Simulation summary

When ordered Hf0.5Ti0.5O2 (#31) (-2.4% (010) biaxial strain) is calculated with GGA-PBEsol, the mean in-plane stress σ∥ (positive = tensile) is -3.595 GPa.
We ran SevenNet-0 (machine-learned potential) on AlGa2Y2N5 (#160) and found that its ΔHf is -0.81 eV/atom.
We ran DFT-LDA on CuAu2In3 (P3m1) and found that its D(E) averaged from about 0.2 eV below to about 0.2 eV above EF is 0.370 states/eV per atom.
We ran r²SCAN on NiMnNa2F7 (#74) and found that its net magnetization is 0.18 μB per atom.